Calculated properties

At the DFT (r2SCAN) level, As4 Ni4 Ta5 [I4/m] shows an As 4p orbital occupancy per atom of 3.7 and a DOS-weighted average of E − EF over occupied As 4p states of -5.77 eV.